Mo2CdCaO8 (I-4, no. 82)
functional: HSE
theoretical band gap: 4.14 eV

FeRbF6 (R-3, no. 148), with the lattice vectors of KFeF6
functional: PET-OMat-S (machine-learned potential)
shear modulus (Hill average): 9.88 GPa
Young's modulus (Hill average): 26.18 GPa
elastic constant C11: 44.30 GPa
elastic constant C12: 18.29 GPa
elastic constant C13: 10.83 GPa
elastic constant C33: 55.52 GPa

Cu2Ru3Si5 (R-3m, no. 166)
functional: N12
remark: doubtful: it includes the strain energy of another functional's geometry
energy of formation: -0.37 eV/atom

SnPdSe4 (P21/c, no. 14)
functional: rev-vdW-DF2
remark: doubtful: it relaxed to a cell whose proportions differ from the given one's by over 8%
volume: 24.7 Å³/atom

lead monoselenide (PbSe) (I-43m, no. 217)
functional: evGW0@r2SCAN
theoretical band gap: 3.33 eV
expt.: PbSe (Fm-3m): band gap = 0.28 eV (300 K, direct)

SrSbVO5 (P-1, no. 2), (100) biaxial strain, ε∥ = -3%, ε⊥ = 0
functional: GGA-PBEsol
mean electron mass: 2.55 m_e

rock-salt GeC (Fm-3m)
functional: r²SCAN
density: 6.838 g/cm³
mean distance to the nearest neighbour: 2.174 Å
lattice constant a: 4.348 Å
shortest distance from Ge to another atom: 2.174 Å

CsRbNa2Cd2O4 (C2), +2.4% biaxial strain in the (001) plane
functional: GGA-PBEsol
volume: 18.9 Å³/atom

C12H16Cl2CuN4O2 (P-1, no. 2)
functional: HSE06+D3(BJ)
energy of formation: -0.21 eV/atom

HfSSe (P63mc, no. 186), +1.5% strain applied along the [1-100] axis
functional: HSE
theoretical band gap: 1.63 eV

Bi2Zn (P6/mmm, no. 191)
functional: r2SCAN+D3(BJ)
density of states within about 0.2 eV of the Fermi level: 0.475 states/eV per atom

rhombohedral perovskite CuLaO3, [0001] axis strained by -3%, remaining dimensions unchanged
functional: PBEsol+DMFT
largest lasting moment of a d shell in the paramagnet: 0.107 μB
largest instantaneous moment of a d shell: 0.941 μB
mass enhancement of the quasiparticles: 1.312

TiAlO3 (Pnma)
functional: optB88-vdW
density of states within about 0.4 eV of the Fermi level: 0.411 states/eV per atom
spin polarisation near the Fermi level: 96.95 %
largest spin moment on one atom: 0.916 μB

ordered SnS0.2Te0.8 (Imm2, no. 44)
functional: r²SCAN
theoretical band gap: 0.26 eV

CoTi7 (Pm-3, no. 200)
functional: r²SCAN
density of states within about 0.2 eV of the Fermi level: 1.823 states/eV per atom

Mn5MgSe6 (P-62m, no. 189)
functional: HSE
density: 4.329 g/cm³
mean distance to the nearest neighbour: 2.601 Å
lattice constant a: 7.806 Å
lattice constant c: 5.617 Å
mean distance from the Mn site to its 5 nearest neighbours: 2.685 Å

Ti3TaC2Ge2 (Pmm2, no. 25), [001] axis strained by +1.6%, remaining dimensions unchanged
functional: GGA-PBEsol
remark: doubtful: the average over energy may be far from the value at the Fermi level itself, and can even change the other way
density of states within about 0.2 eV of the Fermi level: 0.583 states/eV per atom

V2Ti3N4 (C2/m, no. 12), P = 16 GPa
functional: HISS
density of states within about 0.2 eV of the Fermi level: 0.135 states/eV per atom

AlGdH6 (R-3m, no. 166)
functional: PBEsol+D3
largest spin moment on one atom: 7.030 μB

BaIrRh2In4 (R-3m)
functional: HSE
bulk modulus: 73 GPa

InAu6Pd (I4/mmm, no. 139)
functional: GGA-PBEsol
density of states within about 0.2 eV of the Fermi level: 0.306 states/eV per atom

dicesium uranyl tetrabromide (Cs2UO2Br4) (C2/m, no. 12)
functional: GGA-PBEsol
remark: without LO-TO splitting
top optical phonon: 889 cm-1

Nb8Si (I4/mmm, no. 139)
functional: GGA-PBEsol
energy of formation: -0.13 eV/atom

Sb2Te3 (R-3c), +2% uniaxial strain along [1-100], other dimensions held
functional: r²SCAN
mean distance to the nearest neighbour: 2.961 Å
longest distance from Sb to its first shell of neighbours: 3.281 Å